Calculated properties

formula  space group  theory  remark  net magnetic moment μ [μ_B/atom]
MnBaF$_{4}$  Cmc2$_{1}$, orthorhombic  rVV10  in its own antiferromagnetic order  0.00